Computed values

Task: estimate the r²SCAN+SOC result for MgScPdZn (Imm2, orthorhombic) (remark: doubtful: it includes the strain energy of another functional's geometry).
Answer: alloy formation enthalpy from the Fm3̄m parent compounds Sc₂PdZn and Mg₂PdZn -32.33 meV/atom